Simulation summary

Na4HgP2 (space group R-3m) / a fit to the RPA's screening (on r²SCAN's bands) / inverse screening length 1.05 Å⁻¹
AgK2As (space group No. 63) / a fit to the RPA's screening (on r²SCAN's bands) / inverse screening length 1.13 Å⁻¹
K2PdH4 (space group I4/mmm) / a fit to the RPA's screening (on r²SCAN's bands) / inverse screening length 1.18 Å⁻¹
InCsBr4 (space group No. 82) / a fit to the RPA's screening (on r²SCAN's bands) / inverse screening length 1.18 Å⁻¹
CdS2O7 (cadmium pyrosulfate) (space group No. 5) / a fit to the RPA's screening (on r²SCAN's bands) / inverse screening length 1.40 Å⁻¹
AcLiCs2Br6 (space group No. 225) / a fit to the RPA's screening (on r²SCAN's bands) / inverse screening length 1.18 Å⁻¹
TlInCl2 (space group Fm-3m) / a fit to the RPA's screening (on r²SCAN's bands) / inverse screening length 1.21 Å⁻¹
SnSrN2 (space group No. 166) / a fit to the RPA's screening (on r²SCAN's bands) / inverse screening length 1.40 Å⁻¹
Sn2BiSe2I3 (space group No. 156) / a fit to the RPA's screening (on r²SCAN's bands) / inverse screening length 1.13 Å⁻¹
YPb2F7 (space group No. 15) / a fit to the RPA's screening (on r²SCAN's bands) / inverse screening length 1.37 Å⁻¹
Ca2CN2I2 (space group No. 12) / a fit to the RPA's screening (on r²SCAN's bands) / inverse screening length 1.22 Å⁻¹
SnHgK2Te4 (space group No. 121) / a fit to the RPA's screening (on r²SCAN's bands) / inverse screening length 1.14 Å⁻¹
Ba2Si (dibarium silicide) (space group No. 62) / a fit to the RPA's screening (on r²SCAN's bands) / inverse screening length 1.12 Å⁻¹
Hg3Te2I2 (space group No. 199) / a fit to the RPA's screening (on r²SCAN's bands) / inverse screening length 1.14 Å⁻¹
ordered Mg0.5Zn0.5Po (space group No. 115) / a fit to the RPA's screening (on r²SCAN's bands) / inverse screening length 1.08 Å⁻¹
cubic perovskite potassium magnesium hydride / a fit to the RPA's screening (on r²SCAN's bands) / inverse screening length 1.22 Å⁻¹